Computed values

According to RPBE//rev-vdW-DF2, the reaction of adsorbed MoO2Cl2 with adsorbed SiH3 to form adsorbed MoO2Cl and SiH3Cl on Mo(111) (remark: only an estimate, as no saddle converged) has a reaction barrier referenced to the separately adsorbed reactants of 2.28 eV.
According to r²SCAN+rVV10//rev-vdW-DF2, the reaction Ru(C2H5)Cp(CO)2* + O* → Ru(C2H5)Cp(CO)* + CO2* on Ru(0001) (remark: the same calculation in rev-vdW-DF2 missed its lab check; the saddle is only one stage's, and another may be higher; DFT didn't follow the whole path) has a reaction barrier referenced to the separately adsorbed reactants of 1.67 eV.